Calculated properties

thermal ALD MoSi2 grown on Si-terminated (10-11) hexagonal MoSi2 with MoF6, SiHCl3 and H2 dosed in that order (doses: 10 Pa for 2 s then 100 Pa for 10 s then 100 Pa for 10 s, with 5 s purges) was studied in a mean-field microkinetic model on rev-vdW-DF2 (worse than guessing on published processes) (remark: this model missed its lab check; saturation is unsure, as dense layers rebuild the surface; no growth of MoSi2; that may be false, as this functional puts deposition too far uphill), where its net growth per cycle (GPC) of Mo at 100 °C equals 0.00 atoms/nm², its net growth per cycle (GPC) of Si at 100 °C equals 0.00 atoms/nm², its net growth per cycle (GPC) of Mo at 200 °C equals 0.013 atoms/nm² and its net growth per cycle (GPC) of Si at 200 °C equals 0.00 atoms/nm².